At the r2SCAN meta-GGA level, a dilute alloy of Re in Cu shows a SFE slope dγ_SF/dc of -1.22 mJ/m² per at.%, a stacking fault energy (SFE) of the pure host of 51.1 mJ/m² and a solute misfit volume of 4.50 Å3. According to r2SCAN meta-GGA, a dilute alloy of Sn in Cu has a SFE slope dγ_SF/dc of -6.47 mJ/m² per at.%, a stacking fault energy (SFE) of the pure host of 51.1 mJ/m² and a solute misfit volume of 10.6 Å3. According to r2SCAN meta-GGA, a dilute alloy of Mn in Cu has a SFE slope dγ_SF/dc of -0.413 mJ/m² per at.%, a stacking fault energy (SFE) of the pure host of 51.1 mJ/m² and a solute misfit volume of 3.48 Å3.